DFT results

At the LAK on r²SCAN geometries level, a Ga atom (bonded to 4 O at 1.85 to 1.89 Å) (the higher in coupling of 2 such) in a-InGaZnO4 (cooling rate 3 K/ps) (pristine structure from quench run 5) (remark: such values missed their lab check; a learned potential made the glass) shows a C_Q (e²qQ/h) of ⁷¹Ga of 21.6 MHz.